{"compound": "amorphous InGaZnO4 of low density (5.53 g/cm³)", "system": "O atom (bonded to 2 Ga and 1 Zn; 3.37 Å from the defect) at an O vacancy (charge 0; the missing O was bonded to 1 In, 1 Ga and 1 Zn; nearest metals Ga at 1.5 Å, Zn at 1.7 Å, In at 2.1 Å, Ga at 2.8 Å and Ga at 3.3 Å)", "method": "DFT (r2SCAN)", "remark": "such values missed their lab check; a learned potential made the glass", "C_Q(¹⁷O) [MHz]": -4.68, "ηQ": 0.83}